Zr5Al2Si3 [R-3m]
functional: PET-OMat-S (machine-learned potential)
average volume per atom: 21 A^3/atom